First-principles data

According to r2SCAN+rVV10, a sheet of Ge6SnSe8 [R-3] (2 layers) has a hole mass (harmonic mean over directions) of 1.169 m_e.
At the DFT-LDA level, NaLiNiO2 [P3m1] shows a computed band gap of 0.00 eV.
According to r2SCAN+D3(BJ)-ATM+SOC, the La3Bi2Te (010) surface [Immm] (film thickness 9.8 Å) (remark: doubtful: it includes the strain energy of another functional's geometry) has a surface energy of 0.61 J/m².
At the HSE06 hybrid DFT level, the V5S4 (101) surface [I4/m] (film thickness 11.8 Å) shows a computed band gap of 0.00 eV.
According to LMBJ, the point defect Ga_Zn in BeZnSi2As4 [I-4] (1/4 substitution) has a computed widest gap near the Fermi level of 1.635 eV and a computed gap between filled and empty levels of 0.000 eV.
According to DFT (PBEsol), a neutral Ga vacancy in Pb3Ga3Ge2SbO14 [P321] (46-atom cell, from the pure elements) has a formation energy of 8.06 eV.
At the r2SCAN-L level, the CaNi2SiAs (100) surface [I4mm] (film thickness 7.9 Å) shows a density of states within about 0.2 eV of the Fermi level of 0.601 states/eV per atom.
At the HSE06 hybrid DFT level, the point defect La_Y in Y6MoO12 [R-3] (La doping level: 5.56%) (remark: doubtful: the cell may not be fully relaxed) shows a computed widest gap near the Fermi level of 3.736 eV and a computed gap between filled and empty levels of 3.736 eV.